compound	case	theory	remark	Ga 1s XPS binding energy shift (initial-state approximation) referenced to the mean of all Ga sites in the defect-free film [eV]	Ga 1s BE shift (initial state only, same atom, defective minus pristine) [eV]
non-crystalline In-Ga oxide of metal composition In:Ga = 1:1	Ga atom (bonded to 4 O; 3.76 Å from the defect) at an O vacancy (charge 0; the missing O was bonded to 3 In and 1 Ga; nearest metals Ga at 1.5 Å, In at 2.0 Å, In at 2.4 Å, In at 2.5 Å and Ga at 3.5 Å)	r²SCAN	not checked against measurements; a learned potential made the glass; with the core hole its sign may differ	-0.35	0.08
non-crystalline Ga-Zn oxide of metal composition Ga:Zn = 2:1	Ga atom (bonded to 4 O; 3.68 Å from the defect) at an O vacancy (charge +2; the missing O was bonded to 2 Ga and 1 Zn; nearest metals Ga at 1.9 Å, Ga at 2.1 Å, Zn at 2.5 Å, Ga at 3.4 Å and Ga at 3.5 Å)	r²SCAN	not checked against measurements; a learned potential made the glass; without the cell's charged background, about 0.2 eV higher per unit of positive charge; with the core hole its sign may differ	0.38	0.63